Simulation summary

We ran hybrid DFT (HSE06) on O substituting for F (site 1 of 2) in Fr2KCdF6 (I4/m) (1 in 18) (remark: doubtful: the average over energy may be far from the value at the Fermi level itself, and can even change the other way) and found that its density of states within about 0.4 eV of the Fermi energy is 0.559 states/eV per atom.

We ran HSEsol on the (100) surface of MgCdSSe (Pmn21) (10.4 Å film) and found that its E_vac − E_CBM is 3.63 eV.

We ran DFT (r2SCAN) on Ni_Pd (site 3 of 3) in vysotskite (PdS) (P42/m, tetragonal) (1 in every 16 substituted) and found that its ΔE_sub is 0.24 eV.

When neutral Y_Ni in Ni2YGeP (I4mm, tetragonal) (25-atom host supercell, chemical potentials taken from the elemental phases) is calculated with PET-OMat-S (machine-learned potential), the defect formation energy is 2.38 eV.

We ran DFT (r2SCAN) on MgFe6Ge4 (R-3m) (remark: doubtful) and found that its atomic volume is 13.7 Å^3/atom.

When neutral Cu_Sn in SnCuAg2 (P4/mmm, tetragonal) (32-atom supercell) is calculated with DFT (PBEsol), the density of states within about 0.4 eV of the Fermi energy is 0.289 states/eV per atom.

When Al3Ga3AsSb5 (Pm, monoclinic) is calculated with DFT (LDA), the calculated widest band gap in the vicinity of the Fermi level is 0.261 eV and the calculated HOMO-LUMO gap is 0.261 eV.

We ran DFT (LDA) on ZnSe (Fm-3m) and found that its compression modulus is 90 GPa. As measured, ZnSe (F-43m) has a bulk modulus of 61.8 GPa.

We ran HSE06+D3(BJ) on a neutral Sn vacancy (site 2 of 2) in Zr2TiSn2Se10 (P3m1) (45-atom cell) and found that its calculated HOMO-LUMO gap is 0.040 eV.

When O_S in CuLi2AsS4 (I-42m, tetragonal) (1 in every 20 substituted) is calculated with DFT (PBEsol), the ΔE_sub is -1.76 eV.

When PNF2 (Cmc21) is calculated with DD-RSH-CAM, the calculated bandgap energy is 10.67 eV.

When a thin (100)-oriented layer of Sn6AuPdSb2 (thickness ≈ 12 Å, indices referred to the ordered cell, Bi substituted for the outermost Sn) is calculated with hybrid DFT (HSE06), the density of states within about 0.2 eV of the Fermi energy is 0.402 states/eV per atom.

When L12 Pt3Ag (Pm-3m) is calculated with BLYP, the density of states within about 0.4 eV of the Fermi energy is 0.862 states/eV per atom.

We ran DFT (PBEsol) on Zn substituting for Al (site 1 of 2) in RuNiCu2Al4 (Amm2) (1 in 16) and found that its ΔE_sub is 0.61 eV.

When As2OSe2 (C2/m, monoclinic) is calculated with HSE06+D3 (remark: doubtful), the directionally averaged hole effective mass (harmonic mean) is 0.595 m0.

We ran DFT (LDA) on the (100) surface of MgTl2SiTe4 (I-42m) (8.3 Å film) (remark: doubtful: it includes the strain energy of another functional's geometry) and found that its surface energy γ is 0.26 J m-2.